compound	space group	case	functional	remark	result
CuRh4	R-3m	(10-11) face, 9.2 Å film	GGA-PBEsol	doubtful	density of states within about 0.2 eV of the Fermi level 1.437 states/eV per atom
Rh5Co	P-3m1	(10-10) surface, 9.2 Å film	r2SCAN meta-GGA	-	density of states within about 0.2 eV of the Fermi level 1.375 states/eV per atom; spin polarisation near the Fermi level -11.95 %; largest spin moment on one atom 2.214 μB
SrPdSb	-	(11-20) film, about 9 Å thick (on the ordered crystal's own axes)	MS-PBEl	-	density of states within about 0.2 eV of the Fermi level 0.672 states/eV per atom
In2PdSn4Sr2	I4/mmm	(101) face, 5.7 Å film	HSE06 hybrid DFT	-	density of states within about 0.2 eV of the Fermi level 0.318 states/eV per atom
Au2InZn2	P4/mbm	(100) face, 7.8 Å film	PBEsol+SOC	-	density of states within about 0.2 eV of the Fermi level 0.351 states/eV per atom
Co4Fe	-	(0001) thin film, about 8 Å thick ({111} on the underlying cubic axes)	rev-vdW-DF2+SOC	-	density of states within about 0.2 eV of the Fermi level 1.089 states/eV per atom; largest spin moment on one atom 2.602 μB; largest orbital moment on one atom, in size 0.107 μB
TiSiSb	P4/nmm	(100) surface, 7.2 Å film	HSE06 hybrid DFT	-	density of states within about 0.2 eV of the Fermi level 0.493 states/eV per atom
Al2Au8Y	C2/m	(110) face, 8.1 Å film	SG4	-	density of states within about 0.2 eV of the Fermi level 0.339 states/eV per atom
HfN5Ti2V2	I4/mmm	(110) face, 4.2 Å film	DFT-LDA	-	density of states within about 0.2 eV of the Fermi level 0.716 states/eV per atom
BNU	Cmcm	-	GGA-PBEsol	-	density of states within about 0.2 eV of the Fermi level 1.170 states/eV per atom
Mo4TaW3	Immm	(100) face, 7.9 Å film	MS-B86bl	-	density of states within about 0.2 eV of the Fermi level 0.885 states/eV per atom
Ag8As	I4/mmm	(100) face, 4.3 Å film	r2SCAN+SOC	doubtful	density of states within about 0.2 eV of the Fermi level 0.405 states/eV per atom
Fe2NpSi2	I4/mmm	(100) face, 3.9 Å film	DFT-LDA	-	density of states within about 0.2 eV of the Fermi level 1.393 states/eV per atom; spin polarisation near the Fermi level 69.03 %
AgBa5Zn4	P4/mmm	(110) face, 11.3 Å film	HISS	-	density of states within about 0.2 eV of the Fermi level 0.879 states/eV per atom
OSc6Sn2	Fm-3m	-	DFT-LDA	-	density of states within about 0.2 eV of the Fermi level 1.269 states/eV per atom
ScZrTiAl	P4/nmm	(100) surface, 10.4 Å film	r2SCAN+SOC	-	density of states within about 0.2 eV of the Fermi level 1.192 states/eV per atom